First-principles data

[HSEsol] AgCo2GaF8 (Cmmm) (remark: not the ground state): theoretical largest eigenvalue gap in the neighborhood of the Fermi level = 3.105 eV, theoretical ε(lowest unoccupied) − ε(highest occupied) = 3.105 eV, highest spin moment of any atom = 2.788 μ_B
[DFT-r2SCAN] tetragonal Ga3Fe (#136), point defect Zr_Fe, substitution level 1/8: theoretical largest eigenvalue gap in the neighborhood of the Fermi level = 0.228 eV, theoretical ε(lowest unoccupied) − ε(highest occupied) = 0.228 eV
[DFT-HSE06] pyrite-type GeN2: theoretical largest eigenvalue gap in the neighborhood of the Fermi level = 3.897 eV, theoretical ε(lowest unoccupied) − ε(highest occupied) = 3.897 eV
[DFT-HSE06] trigonal Sn2Sb2Se5 (#164), neutral point defect Se_Sb, 36 atoms per supercell: theoretical largest eigenvalue gap in the neighborhood of the Fermi level = 0.430 eV, theoretical ε(lowest unoccupied) − ε(highest occupied) = 0.000 eV
[DFT-r2SCAN] tetragonal Al5GaAs6 (#115), point defect Si_Ga, substitution level 1/4: theoretical largest eigenvalue gap in the neighborhood of the Fermi level = 1.599 eV, theoretical ε(lowest unoccupied) − ε(highest occupied) = 0.000 eV
[DFT-PBEsol] monoclinic Ga8P3As4Sb (#6), neutral point defect P_As (site 3 of 4), 32 atoms per supercell: theoretical largest eigenvalue gap in the neighborhood of the Fermi level = 0.282 eV, theoretical ε(lowest unoccupied) − ε(highest occupied) = 0.282 eV
[r²SCAN+D3(BJ)-ATM] NbSeBr3 (P2/c), neutral Nb interstitial, 40-atom cell: theoretical largest eigenvalue gap in the neighborhood of the Fermi level = 0.296 eV, theoretical ε(lowest unoccupied) − ε(highest occupied) = 0.296 eV
[DFT-HSE06] monoclinic Hf4CaSr3O12 (#6), point defect H_O (site 2 of 8), substitution level 1/24: theoretical largest eigenvalue gap in the neighborhood of the Fermi level = 5.795 eV, theoretical ε(lowest unoccupied) − ε(highest occupied) = 0.000 eV
[DFT-HSE06] cubic In3BN4 (#215), point defect Ge_B, substitution level 1/8: theoretical largest eigenvalue gap in the neighborhood of the Fermi level = 0.638 eV, theoretical ε(lowest unoccupied) − ε(highest occupied) = 0.000 eV
[DFT-r2SCAN] trigonal Zn6Cd2S5Se3 (#156), neutral point defect S_Se (next to 4 Cd), 48 atoms per supercell: theoretical largest eigenvalue gap in the neighborhood of the Fermi level = 1.570 eV, theoretical ε(lowest unoccupied) − ε(highest occupied) = 1.570 eV
[PBEsol+D3] orthorhombic Cd4SSe3 (#25), point defect As_S, substitution level 1/4: theoretical largest eigenvalue gap in the neighborhood of the Fermi level = 0.405 eV, theoretical ε(lowest unoccupied) − ε(highest occupied) = 0.000 eV
[r²SCANh] cubic GaIn2NaF6 (#225), neutral point defect In_Ga, 40 atoms per supercell: theoretical largest eigenvalue gap in the neighborhood of the Fermi level = 3.833 eV, theoretical ε(lowest unoccupied) − ε(highest occupied) = 3.833 eV